Simulation summary

Crystal, Symmetry, Case, Functional, Remark, Isotropic ²⁹Si hyperfine coupling a [MHz], Axial ²⁹Si hyperfine coupling b (A∥ = a + 2b) [MHz]
4H-CSi, "P63mc, No. 186", "molybdenum in an interstitial position (Mo_i), 4H polytype, charge +3, spin 3/2, about C3v symmetry, nucleus: Si with 4 C at 1.88 to 1.91 Å, 3.69 Å from the atom with the most spin, mean of 3 alike", PBEsol on HSE06 geometries, the ground state is unsure; the isotropic part lacks core polarization, -3.45, -0.59
Si, -, "cobalt in an interstitial position (Co_i), charge 0, spin 1/2, about D3d symmetry, nucleus: Si with 4 Si at 2.36 Å, 5.88 Å from the atom with the most spin, mean of 2 alike", PBEsol on HSE06 geometries, not HSE06's ground state; another electronic state than HSE06's; not a gapped ground state in this method; the isotropic part lacks core polarization, 7.00, 0.21